Calculated properties

Crystal  Symmetry  System  Theory  Remark  Result
B2 ruthenium aluminide  -  -  r2SCAN  -  DOS within ~0.2 eV of E_F 0.750 states/eV per atom; Fermi velocity averaged over the Fermi surface 5.863 10⁵ m/s; direction-averaged Drude plasma frequency 8.031 eV; ρ × λ (directional average) 5.551 10⁻¹⁶ Ω m²
CaPd₂P₄ (calcium palladium phosphide)  I4/mmm  on the lattice of BaPd2P4  HSE06  -  DOS within ~0.2 eV of E_F 0.140 states/eV per atom
HfPtGe (hafnium platinum germanide)  P6̄2m  -  r2SCAN  -  DOS within ~0.2 eV of E_F 0.324 states/eV per atom; energy per atom referenced to the F4̄3m structure 156.1 meV/atom
Ti₂C (dititanium carbide)  Cmcm  on the lattice of Ti2O  HISS  -  DOS within ~0.2 eV of E_F 0.374 states/eV per atom
Zr-Au-Al compound ZrAuAl₅  P4/mmm  -  HISS  -  DOS within ~0.2 eV of E_F 0.359 states/eV per atom
WC-type molybdenum phosphide  -  -1% biaxial strain in the (11-20) plane  r2SCAN+rVV10  -  DOS within ~0.2 eV of E_F 0.372 states/eV per atom; Fermi velocity averaged over the Fermi surface 6.411 10⁵ m/s; direction-averaged Drude plasma frequency 5.565 eV; ρ × λ (directional average) 11.28 10⁻¹⁶ Ω m²; strain energy 4.394 meV/atom; avg. in-plane stress (+ = tension) -4.990 GPa
Sc-Cd-Ga compound ScCdGa  P6̄m2  on the lattice of ScAgGa  LDA (VWN)  -  DOS within ~0.2 eV of E_F 0.659 states/eV per atom; Fermi velocity averaged over the Fermi surface 4.593 10⁵ m/s
In₂GaNAs₂  Imm2  -  HSE06  -  DOS within ~0.2 eV of E_F 0.040 states/eV per atom
ZrPdGe (zirconium palladium germanide)  P6̄m2  -  WC  -  DOS within ~0.2 eV of E_F 0.429 states/eV per atom; Fermi velocity averaged over the Fermi surface 4.839 10⁵ m/s
Mo-Ir-Rh compound Mo₂IrRh  P4/mmm  -  PBEsol  -  DOS within ~0.2 eV of E_F 0.531 states/eV per atom; Fermi velocity averaged over the Fermi surface 6.819 10⁵ m/s; Hill shear modulus 183.8 GPa; Young's modulus (Voigt–Reuss–Hill average) 462.5 GPa; second-order elastic constant C11 466.2 GPa; second-order elastic constant C12 271.7 GPa
Zn-Pb compound Zn₅Pb  R32  on the lattice of Ni5Pb  r2SCAN  -  DOS within ~0.2 eV of E_F 0.284 states/eV per atom
NbRh2Al3  P4/mmm  +2% biaxial strain in the (001) plane, other dimensions held  r2SCAN  -  DOS within ~0.2 eV of E_F 0.389 states/eV per atom; strain energy 14.87 meV/atom; avg. in-plane stress (+ = tension) 7.884 GPa
2H-tantalum diselenide  -  -  SCAN  -  DOS within ~0.2 eV of E_F 0.785 states/eV per atom
HfTiCSb  P6₃mc  -  BEEF-vdW  -  DOS within ~0.2 eV of E_F 0.598 states/eV per atom
rocksalt zirconium carbide  Fm3̄m  -1.5% biaxial strain in the (110) plane  LDA  -  DOS within ~0.2 eV of E_F 0.148 states/eV per atom; strain energy 9.674 meV/atom; avg. in-plane stress (+ = tension) -8.486 GPa
RbMoSeO₆  P312  on the lattice of RbMoTeO6  r2SCAN  doubtful: a missing or small moment may come from starting with too little spin, or none  DOS within ~0.2 eV of E_F 0.172 states/eV per atom
infinite-layer SrCuO2  P4/mmm  -  HSE06  -  DOS within ~0.2 eV of E_F 0.139 states/eV per atom
Mg-Ru-Pt-Cu compound Mg₂RuPtCu₄  I4/mmm  -  HSE06  -  DOS within ~0.2 eV of E_F 0.199 states/eV per atom; spin polarization near the Fermi level -12.35 %; maximum atom-resolved spin moment 1.342 Bohr magnetons
Ti-Mo-Pt compound TiMoPt₆  P4/mmm  -  HSE06  -  DOS within ~0.2 eV of E_F 0.391 states/eV per atom; spin polarization near the Fermi level 69.24 %; maximum atom-resolved spin moment 1.750 Bohr magnetons
Ti-Mn-Fe-Ru compound Ti₂MnFeRu₄  I4/mmm  -  HSE06  -  DOS within ~0.2 eV of E_F 0.351 states/eV per atom; spin polarization near the Fermi level 62.12 %; maximum atom-resolved spin moment 3.930 Bohr magnetons
AgSnF₆ (silver tin fluoride)  P1̄  +3% biaxial strain in the (001) plane  PBEsol+D3(BJ)  -  DOS within ~0.2 eV of E_F 0.654 states/eV per atom
Ba-In-Ga compound BaIn₂Ga₂  I4/mmm  +2.4% biaxial strain in the (110) plane  r2SCAN  -  DOS within ~0.2 eV of E_F 0.246 states/eV per atom; strain energy 8.432 meV/atom; avg. in-plane stress (+ = tension) 2.054 GPa
ScInTe2  P63/mmc  -  vdW-DF-cx  -  DOS within ~0.2 eV of E_F 0.191 states/eV per atom
Ca-Bi compound CaBi  P6₃/mmc  +1.6% biaxial strain in the (0001) plane, other dimensions held  LDA  -  DOS within ~0.2 eV of E_F 0.337 states/eV per atom; Fermi velocity averaged over the Fermi surface 7.603 10⁵ m/s; avg. in-plane stress (+ = tension) 1.411 GPa
Zr₂As (zirconium arsenide)  I4/mmm  -  r2SCAN+rVV10  -  DOS within ~0.2 eV of E_F 0.563 states/eV per atom
Ba₃Si₅ (barium silicide)  P6̄2m  -  HSE06  -  DOS within ~0.2 eV of E_F 0.292 states/eV per atom; Hill shear modulus 33.36 GPa; Young's modulus (Voigt–Reuss–Hill average) 79.65 GPa; second-order elastic constant C11 93.76 GPa; second-order elastic constant C12 22.31 GPa; second-order elastic constant C13 20.54 GPa
Mn-Pb compound Mn₃Pb  Fm3̄m  -  HISS  not the ground state  DOS within ~0.2 eV of E_F 0.669 states/eV per atom; spin polarization near the Fermi level -37.49 %; maximum atom-resolved spin moment 4.732 Bohr magnetons
Cu-Al compound Cu₂Al₃  P3̄m1  +1.2% shear strain between [11-20] and [0001]  PBEsol  -  DOS within ~0.2 eV of E_F 0.250 states/eV per atom; strain energy 0.390 meV/atom; stress in shear 0.680 GPa
In2C3  C2/m  -  PBEsol  -  DOS within ~0.2 eV of E_F 0.099 states/eV per atom
CaPtGe  Imm2  at 4.5 GPa  PBEsol  -  DOS within ~0.2 eV of E_F 0.356 states/eV per atom
D022 Pd₃In  -  +2% biaxial strain in the (110) plane  SOGGA  -  DOS within ~0.2 eV of E_F 0.503 states/eV per atom; Fermi velocity averaged over the Fermi surface 5.396 10⁵ m/s; strain energy 9.007 meV/atom; avg. in-plane stress (+ = tension) 4.634 GPa
Sr-Mg-Al compound SrMgAl₃  I4̄m2  -  rSCAN  -  DOS within ~0.2 eV of E_F 0.255 states/eV per atom